Q: What does r2SCAN+rVV10 give for Bi8Ni6Co2Zr2Y8CsTe4 in Pm, no. 6?
A: The calculated band gap is 0.0 eV.

Task: estimate the DFT-HSE06 result for Li3AlGeO5 in Pna21.
Answer: calculated band gap 6.0 eV

Task: estimate the DFT-HSE06 result for SnBe2GeP4 in I-4, no. 82.
Answer: calculated band gap 1.6 eV

Q: What does GW (G0W0 from HSE06) give for In2CdGeN4 in I-4, no. 82 (start: HSE06)?
A: The calculated band gap is 1.3 eV.

Task: estimate the DFT-r2SCAN result for Zr35Ac in P-6m2, no. 187.
Answer: calculated band gap 0.0 eV

Task: estimate the GW (G0W0 from r2SCAN) result for Pd3Cs2Se4 in Fmmm, no. 69 (start: r²SCAN).
Answer: calculated band gap 2.0 eV

Q: What does DFT-HSE06 give for TcBeZn6Hg10O18 in P1, no. 1?
A: The calculated band gap is 1.9 eV.

Task: estimate the DFT-HSE06 result for palladium dioxide in Pnnm, no. 58.
Answer: calculated band gap 2.1 eV

Q: What does DFT-HSE06 give for Ir2Sr3O9 in R-3c, no. 167?
A: The calculated band gap is 2.2 eV.

Q: What does r2SCANh give for Pt3SrO6 in Cmmm, no. 65?
A: The calculated band gap is 0.8 eV.

Q: What does DFT-r2SCAN give for HfCuCsTe3 in Cmcm, no. 63?
A: The calculated band gap is 0.0 eV.

Q: What does DFT-HSE06 give for LiMg2(OH)2F3 in P3m1?
A: The calculated band gap is 5.9 eV.

Task: estimate the DFT-r2SCAN result for W5GeB2 in I4/mcm, no. 140.
Answer: calculated band gap 0.0 eV

Q: What does DFT-r2SCAN give for Ta19Nb4Bi2 in P4/mmm?
A: The calculated band gap is 0.0 eV.

Q: What does DFT-HSE06 give for ZnLi6Ge3Te2S8 in C2, no. 5?
A: The calculated band gap is 3.0 eV.

Q: What does DFT-HSE06 give for Ti4Cs18O17 in P21/c, no. 14?
A: The calculated band gap is 2.4 eV.

Q: What does DFT-r2SCAN give for Al5GaO9 in P-3, no. 147?
A: The calculated band gap is 6.1 eV.

Q: What does r2SCAN+rVV10 give for Ga4Y4Ba in Pmmn, no. 59?
A: The calculated band gap is 0.0 eV.

Task: estimate the r2SCANh result for Cd16Ge16N31H in P1, no. 1.
Answer: calculated band gap 1.3 eV

Task: estimate the DFT-r2SCAN result for double perovskite RuGdSr2O6.
Answer: calculated band gap 1.1 eV

Task: estimate the DFT-HSE06 result for Ga8SbAs7 in Pmn21, no. 31.
Answer: calculated band gap 0.5 eV

Task: estimate the DFT-HSE06 result for Zn7Ni8MnC32N32 in P-42m, no. 111.
Answer: calculated band gap 4.9 eV

Task: estimate the GW (G0W0 from r2SCAN) result for V2ScK3O8 in P-3m1, no. 164.
Answer: calculated band gap 5.7 eV

Q: What does DFT-HSE06 give for KNaB2Te2O10 in Pna21?
A: The calculated band gap is 4.3 eV.

Task: estimate the DFT-r2SCAN result for Al2BeSiO6 in Pnma, no. 62.
Answer: calculated band gap 6.8 eV

Q: What does DFT-r2SCAN give for OsRu2Zr3B3 in P2/m, no. 10?
A: The calculated band gap is 0.0 eV.

Task: estimate the DFT-HSE06 result for In2Mg13PbAg4Te20 in P1, no. 1.
Answer: calculated band gap 0.8 eV

Task: estimate the DFT-r2SCAN result for spinel Ir2LiO4.
Answer: calculated band gap 0.0 eV

Q: What does r2SCAN+rVV10 give for RhBa2H2 in I4/mmm, no. 139?
A: The calculated band gap is 0.0 eV.

Task: estimate the DFT-HSE06 result for Na5InTe3 in Pnma.
Answer: calculated band gap 2.3 eV

Q: What does DFT-HSE06 give for V3O10As in P-4m2, no. 115?
A: The calculated band gap is 3.0 eV.

Task: estimate the DFT-HSE06 result for Sr2Ba2NaSiS4 in P-42m, no. 111.
Answer: calculated band gap 0.8 eV